formula & symmetry & method & remark & result \\
\hline
AsAuC₂Ta₄ & #187 & DFT-r2SCAN & metallic, and in good metals electrons carry most of the heat & electronic thermal conductivity from the Wiedemann–Franz law at room temperature 25 W/m-K; bulk-to-shear modulus ratio 1.94; longitudinal elastic wave velocity (v_l) 5.17 km s⁻¹; transverse acoustic velocity 2.86 km s⁻¹; average sound velocity 3.19 km s⁻¹; Debye characteristic temperature 389 K; lower limit of lattice thermal conductivity 1.0 W/m-K \\
CsLiP₂S₈U & #167 & r²SCAN+rVV10 & - & ⟨V_Bader⟩(Cs) 41.8 Å³; ⟨V_Bader⟩(Li) 4.0 Å³; ⟨V_Bader⟩(U) 19.2 Å³; ⟨V_Bader⟩(P) 9.7 Å³; ⟨V_Bader⟩(S) 29.9 Å³ \\
Ba₇F₂₃Mn₈O₁₀V₂ & #65 & r²SCAN+U & - & saturation magnetisation μ_0M_s 0.27 T; electron spin polarisation at ε_F 100 % \\
NiPd6Au2 & C2/m & DFT-r2SCAN & - & ⟨V_Bader⟩(Ni) 11.2 Å³; ⟨V_Bader⟩(Pd) 15.2 Å³; ⟨V_Bader⟩(Au) 17.2 Å³ \\
ScSnZn & #194 & DFT-r2SCAN & - & d_NN(Zn–Zn) 2.61 Å; minimum zinc–tin bond distance d_min 2.64 Å; minimum scandium–zinc bond distance d_min 2.84 Å; minimum scandium–tin bond distance d_min 3.01 Å \\
Cs₂O₆PtTl₂ & #12 & DFT-r2SCAN & - & principal EFG component V_zz at the Cs site -17.8 ×10²¹ V/m²; cesium electric field gradient (EFG) asymmetry parameter 0.07; size of the Cs NMR quadrupolar coupling C_Q 1.48 MHz; highest zero-field quadrupole resonance frequency of the Cs nuclei 0.316 MHz; principal EFG component V_zz at the Tl site 24.3 ×10²¹ V/m²; thallium electric field gradient (EFG) asymmetry parameter 0.01 \\
HfCoPdAl & F-43m & DFT-r2SCAN & - & 5d orbital population per Hf atom (occupied states) 3.1; occupied Hf 5d band centre relative to E_F -2.93 eV; 3d orbital population per Co atom (occupied states) 7.8; occupied Co 3d band centre relative to E_F -2.38 eV; 4d orbital population per Pd atom (occupied states) 9.2; occupied Pd 4d band centre relative to E_F -4.33 eV \\
Co₂SiTi & #225 & DFT-r2SCAN & - & D(E_F) 0.20 per eV per atom \\